Within vdW-DF2, RuCp2/Ti(0001) (clean surface) (0.84 intact molecules per nm²) (remark: the same calculation in r2SCAN+rVV10 missed its lab check; partly dissociated, with a bond stretched by over 18%; at best metastable, as a reacted form is lower in r2SCAN+rVV10) is found to have an adsorption energy, negative when adsorption is favourable of -2.39 eV.